Calculated properties

| formula | system | theory | isotropic ¹⁷O hyperfine constant A_iso [MHz] | anisotropic part b of the ¹⁷O hyperfine interaction (A∥ = a_iso + 2b) [MHz] | ¹⁷O quadrupole coupling constant [MHz] | Voronoi spin population of the atom [electrons] |
|---|---|---|---|---|---|---|
| wurtzite ZnO | Rh_Zn, charge +1, spin 1, about C3v symmetry, nucleus: O with 3 Zn at 1.97 to 2.01 Å and 1 Rh at 2.04 Å, 2.04 Å from the atom with the most spin, mean of 3 alike | PBEsol on HSE06 geometries | -23.1 | -6.98 | 2.69 | 0.187 |